Simulation summary

the protolysis reaction AlH(CH3)2(g) + (CH3)2NNH2(g) → Al(CH3N(CH3)NH)(CH3)2(g) + H2(g) was studied in transition-state theory with Eckart tunneling on r²SCAN-D4//ωB97X-D3(BJ) (remark: the same calculation in ωB97M-V missed its lab check on rates), where its log10 of the high-pressure-limit rate constant (cm³ molecule⁻¹ s⁻¹) at 100 °C equals -12.4, its log10 of the high-pressure-limit rate constant (cm³ molecule⁻¹ s⁻¹) at 200 °C equals -13.0, its log10 of the high-pressure-limit rate constant (cm³ molecule⁻¹ s⁻¹) at 300 °C equals -13.3 and its log10 of the high-pressure-limit rate constant (cm³ molecule⁻¹ s⁻¹) at 400 °C equals -13.5.